DFT results

formula & space group & system & functional & remark & result & experimental value \\
\hline
tetragonal SRO & I4/mcm, no. 140 & at 4.5 GPa & DFT-LDA & - & net magnetization 0.24 μB/atom & SrRuO3 (Pnma) at ambient pressure: saturation moment per atom 0.32 μB \\
Lu2SbBi & R-3m & - & DFT (PBEsol) & without LO-TO splitting & top zone-centre optical mode 142 cm⁻¹ & - \\
Nb4Ir4Ga2BiSb & I-4 & +4.5% shear strain between [110] and [001] & HSE06 hybrid DFT & - & calculated smallest direct gap 1.013 eV; hole effective mass m$_{h}$* harmonically averaged over directions 0.480 m_0; elastic strain energy 10.54 meV/atom; shear stress τ 3.937 GPa & - \\
C6H12Te2 & P-1 & - & HSE06+D3 & - & average volume per atom 11.8 Å³ per atom & - \\
AlB2-type TaB2 & P6/mmm & - & SCAN & - & N(E) within ~0.2 eV of E$_{F}$ 0.317 states/eV per atom; avg. Fermi velocity v$_{F}$ 9.306 10⁵ m/s & - \\
TiRuNi$_{3}$Al$_{3}$ & Amm2, no. 38 & - & MACE-MPA-0 (machine-learned potential) & - & average volume per atom 12.9 Å³ per atom & - \\
trigonal selenium & - & +4.5% uniaxial strain along [11-20] & vdW-DF2 & - & electron band mass 0.22 m_0 & - \\
VW$_{3}$S$_{3}$Se$_{5}$ & P3m1, no. 156 & - & r2SCAN+D3(BJ) & - & formation enthalpy -0.77 eV atom⁻¹ & - \\